First-principles data

BaCaCuBiO5 [P4mm], neutral Ca-on-Ba antisite, 36-atom cell | HISS | net μ<sub>spin</sub> per cell: 4.498 μ_B | highest spin moment of any atom: 0.786 μ_B
AgZn<sub>3</sub>GaS<sub>5</sub> [No. 1], Tl on the Zn site (Tl<sub>Zn</sub>) (site 4 of 6), 1 of 12 replaced | PBEsol (remark: doubtful: the moment doesn't fit the electron count, so bands are partly filled on this k-mesh) | net μ<sub>spin</sub> per cell: 0.889 μ_B | highest spin moment of any atom: 0.172 μ_B
ScAlO3 perovskite [Pnma], Li substituting for Al, 1 in 8 | r2SCAN | net μ<sub>spin</sub> per cell: 1.921 μ_B | highest spin moment of any atom: 0.257 μ_B
RhFeNi<sub>2</sub>O<sub>6</sub> [No. 146], Pb on the Rh site (Pb<sub>Rh</sub>), 1 of 4 replaced | r2SCAN+rVV10 | net μ<sub>spin</sub> per cell: 29 μ_B | highest spin moment of any atom: 3.891 μ_B
Ga2Al3N5 [Imm2], Cd substituting for Al (site 2 of 2), 1 in 15 | BEEF-vdW | net μ<sub>spin</sub> per cell: 0.998 μ_B | highest spin moment of any atom: 0.124 μ_B
tellurium dioxide (TeO<sub>2</sub>) [No. 15], Fe on the Te site (Fe<sub>Te</sub>), 1 of 8 replaced | r2SCAN+rVV10 | net μ<sub>spin</sub> per cell: 4 μ_B | highest spin moment of any atom: 3.164 μ_B
Te2As2Se, Sc substituting for Te in a sheet, 1 in 24 | HSE06 | net μ<sub>spin</sub> per cell: 1 μ_B | highest spin moment of any atom: 0.198 μ_B
cubic double perovskite strontium aluminum niobate, Cr on the Nb site (Cr<sub>Nb</sub>), 1 of 4 replaced | TASK | net μ<sub>spin</sub> per cell: 1.001 μ_B | highest spin moment of any atom: 1.438 μ_B
MgCN2 [R-3m], Na substituting for Mg, 1 in 16 | N12 (remark: doubtful) | net μ<sub>spin</sub> per cell: 0.462 μ_B | highest spin moment of any atom: 0.015 μ_B
ordered Ga<sub>0.125</sub>Al<sub>0.875</sub>N [No. 42], neutral N vacancy (V<sub>N</sub>) (site 2 of 5), 64-atom host supercell | PBEsol+D3(BJ) | net μ<sub>spin</sub> per cell: 0.999 μ_B | highest spin moment of any atom: 0.135 μ_B
nickel cobaltite (NiCo<sub>2</sub>O<sub>4</sub>) [No. 141], neutral Ni vacancy (V<sub>Ni</sub>), 28-atom host supercell | HSEsol | net μ<sub>spin</sub> per cell: 8 μ_B | highest spin moment of any atom: 1.971 μ_B
Fe4Al3Ge [P4/mmm], Ga substituting for Al (site 2 of 2), 1 in 12 | PBEsol (remark: doubtful) | net μ<sub>spin</sub> per cell: 7.009 μ_B
D022 niobium trialuminide, Co on the Al site (Co<sub>Al</sub>) (site 2 of 2), 1 of 27 replaced | SCAN+rVV10 (remark: doubtful) | net μ<sub>spin</sub> per cell: 3.194 μ_B
Ru<sub>2</sub>CoNi<sub>2</sub>Al<sub>5</sub> [No. 123], neutral antisite Al on the Ni sublattice (Al<sub>Ni</sub>), 40-atom host supercell | optPBE-vdW (remark: doubtful) | net μ<sub>spin</sub> per cell: 1.753 μ_B
iron dititanate (FeTi<sub>2</sub>O<sub>5</sub>) [No. 2], F on the O site (F<sub>O</sub>) (next to 2 Fe and 2 Ti), 1 of 20 replaced | r2SCAN+rVV10 | net μ<sub>spin</sub> per cell: 1 μ_B | highest spin moment of any atom: 3.575 μ_B
MgCd3Po4 [I-42m], Ag substituting for Mg, 1 in 4 | PBEsol (remark: doubtful) | net μ<sub>spin</sub> per cell: 0.418 μ_B | highest spin moment of any atom: 0.035 μ_B